The (001) surface plane of orthorhombic ZnSiAsP (space group I2₁2₁2₁) (terminated by a half layer of As over ZnSi, from the bulk band edges) was studied in HSE06 hybrid DFT, where its electron affinity equals 4.04 eV. The (001) surface plane of tetragonal ordered Mg₀.₅Cd₀.₅GeAs₂ (space group I4̄) (terminated by a half layer of As over MgGe, from the bulk band edges) was studied in r²SCAN+rVV10, where its electron affinity equals 4.48 eV. Within HSE06 hybrid DFT, the (010) surface of SrMg2Ga2N4 (space group Cm) (ending in SrMg2Ga2N4 over SrMg2Ga2N4, from the bulk band edges) is found to have an electron affinity of 1.92 eV. Within HSE06 hybrid DFT, the (001) surface plane of orthorhombic AsPO₄ (space group Pnma) (terminated by 2 O (out of PO₂) over As, P (out of PO₂) and O, from the bulk band edges) is found to have an electron affinity of 1.95 eV. The (101) surface plane of orthorhombic Rb₂Pt(CN)₄ (space group Imma) (terminated by N over Rb, from the bulk band edges) was studied in HSE06 hybrid DFT, where its electron affinity equals 3.21 eV. Within r2SCAN meta-GGA, the (111̄) surface plane of monoclinic ordered CuGaTe₀.₅Se₁.₅ (space group C2) (terminated by Cu over GaSe₂, from the bulk band edges) is found to have an electron affinity of 4.40 eV. The (100) surface plane of tetragonal SrMgSi₂P₄ (space group I4̄) (terminated by P over P and SrMgSi₂, from the bulk band edges) was studied in HSE06 hybrid DFT, where its electron affinity equals 4.04 eV. Within HSE06 hybrid DFT, the (112̄4) surface plane of hexagonal Sr₂CuAgAs₂ (space group P6̄m2) (terminated by Sr₂CuAgAs₂ over Sr₂CuAgAs₂, from the bulk band edges) is found to have an electron affinity of 2.63 eV. Within r²SCAN+U, the (010) surface plane of monoclinic CaLaCrWO₆ (space group Pc) (terminated by 2 O over Ca, from the bulk band edges) is found to have an electron affinity of 2.86 eV. Within HSE06 hybrid DFT, the (110) surface plane of orthorhombic PrSiP₃ (space group Pna2₁) (terminated by Pr over P, Pr, SiP, SiP₂, P, Si, 4 P, P and PrP₂, from the bulk band edges) (remark: 4f levels left out) is found to have an electron affinity of 3.72 eV. Within HSE06 hybrid DFT, the (001) surface of KY(SeO3)2 (space group Pnma) (ending in 2 O over Se and Y, from the bulk band edges) is found to have an electron affinity of 1.29 eV. Within HSE06 hybrid DFT, the (0001) surface plane of trigonal Cs₂CeCl₆ (space group P3̄m1) (terminated by Cs over 3 Cl, from the bulk band edges) is found to have an electron affinity of 4.57 eV.